Computed values

Compound  Case  Theory  Remark  Result
(001)-stacked superlattice of MgO and BeO, both in the sodium chloride structure  3 and 1 cation planes in turn, stress-free, space group Pmc21, pseudocubic axes a ≤ b  LDA  the same calculation in r2SCAN+rVV10 missed its lab check; functionals give different space groups  wavenumber of the soft transverse optical phonon polarised along a 302 cm⁻¹; b-axis soft-mode frequency 309 cm⁻¹; polar soft-mode frequency ωSM along c 176 cm⁻¹; soft-mode dielectric strength normalised to the sum over all polar phonons (E ∥ a) 0.22; proportion of the ionic dielectric response along b arising from the soft phonon 0.27; soft-mode dielectric strength normalised to the sum over all polar phonons (E ∥ c) 0.84
amorphous Al2O3 with 7.2 OH per nm²  reaction Ta(NMe2)5 → Ta(NMe2)4* + NMe2* (Ta(NMe2)5 = pentakis(dimethylamido)tantalum), 1.11 nm² cell  r²SCAN+rVV10  crowded by its periodic images; one patch of a glass that a learned potential made; other bonds change too; the slab has a lower form  dTS(Ta–O) of the bond formed in the reaction 2.23 Å; dTS(N–Al) of the bond formed in the reaction 1.89 Å; dTS(Ta–N) of the bond cleaved in the reaction 2.66 Å; lower bound on the imaginary frequency along the reaction coordinate at the transition state 42 cm⁻¹
Au adatom on Ta(110)  -  PBEsol  the same calculation in r2SCAN+rVV10 missed its lab check on barriers  Ea for hopping along the fast-diffusion direction 0.418 eV
211 MAX phase AlTa2C  r2SCAN-relaxed structure  HSE06  -  areal ballistic conductance for transport normal to the (0001) plane 0.236 ×10¹⁵ S/m²; areal ballistic conductance for transport normal to the (10-10) plane 0.637 ×10¹⁵ S/m²; areal ballistic conductance for transport normal to the (11-20) plane 0.654 ×10¹⁵ S/m²; areal ballistic conductance for transport normal to the (10-11) plane 0.629 ×10¹⁵ S/m²
isolated neutral Br–Nb diatomic system  pair energy minus the sum of the isolated-atom energies, lowest state found  scalar-relativistic MP2  not checked against measurements; less sure, as one determinant describes the pair poorly  V(r = 1.8 Å) 2.160 eV
an isolated pair of neutral Sc and Sr atoms  lowest electronic state found, relative to the separate atoms  scalar-relativistic ωB97M-V  not checked against measurements  V(r = 2 Å) 4.298 eV; V(r = 2.2 Å) 2.701 eV; V(r = 2.4 Å) 1.710 eV; V(r = 2.6 Å) 1.093 eV; V(r = 2.8 Å) 0.724 eV; V(r = 3 Å) 0.546 eV
the gas-phase dissociative ionization e⁻ + OsOF4 → OsOF3⁺ + F + 2 e⁻  -  B2GP-PLYP-D3(BJ)//ωB97X-D3(BJ)  not checked against measurements  minimum energy thermochemically required for the reaction at 0 K 14.22 eV
excess hydrogen atom in a-Ru50Ta50  no ZPVE, mean of per-cell values  r2SCAN  this method missed its lab check on diffusion barriers; a learned potential made the glass  E_sol (most stable site, per atom, vs. H2 gas) -0.34 eV